First-principles data

orthorhombic Hf2Zr4CoSn2 [Amm2] by r2SCAN -> average DOS within approximately ±0.2 eV of the Fermi level 0.857 states/eV per atom, VRH shear modulus G 61.92 GPa, isotropic Young's modulus in the Voigt–Reuss–Hill (VRH) scheme 158.5 GPa, Poisson's ratio (Voigt–Reuss–Hill average) 0.280, longitudinal sound speed in the polycrystalline material 4.769 km/s, v_t (polycrystal) 2.638 km/s
trigonal Co2Sn3 [P-3m1] by r2SCAN -> average DOS within approximately ±0.2 eV of the Fermi level 0.454 states/eV per atom